Computed values

Compound & Space group & Method & Result \\
\hline
Mo$_9$Ge & No. 14 & r²SCAN & mass per unit volume 10.04 g/cm³; E$_{compound}$ − E$_{competing}$ phases 55 meV/atom; E$_{coh}$ 5.46 eV per atom; total DOS at the Fermi energy 0.46 per eV per atom \\
PbSnI3 & P-3m1 & r2SCAN+rVV10 & mass per unit volume 5.38 g/cm³; E$_{compound}$ − E$_{competing}$ phases 65 meV/atom; E$_{coh}$ 2.69 eV per atom \\
NbNi$_3$O$_6$ & No. 2 & r2SCAN+U & mass per unit volume 5.69 g/cm³; E$_{compound}$ − E$_{competing}$ phases 88 meV/atom \\
W$_3$Zr$_2$B$_3$ & No. 11 & r²SCAN & mass per unit volume 12.11 g/cm³; E$_{compound}$ − E$_{competing}$ phases 83 meV/atom; E$_{coh}$ 7.27 eV per atom; total DOS at the Fermi energy 0.28 per eV per atom \\
IrV2O5 & C2/c & r2SCAN+U & mass per unit volume 7.60 g/cm³; E$_{compound}$ − E$_{competing}$ phases 110 meV/atom; total DOS at the Fermi energy 0.16 per eV per atom \\
ZrCrFe & Cmcm & r²SCAN & mass per unit volume 6.99 g/cm³; E$_{compound}$ − E$_{competing}$ phases 110 meV/atom; E$_{coh}$ 4.60 eV per atom; total DOS at the Fermi energy 0.74 per eV per atom \\
BaCu3NbO5 & P-1 & r²SCAN & mass per unit volume 5.87 g/cm³; E$_{compound}$ − E$_{competing}$ phases 32 meV/atom; E$_{coh}$ 5.39 eV per atom \\
WTaNaN$_4$ & No. 2 & r²SCAN & mass per unit volume 8.07 g/cm³; E$_{compound}$ − E$_{competing}$ phases 38 meV/atom; E$_{coh}$ 5.97 eV per atom \\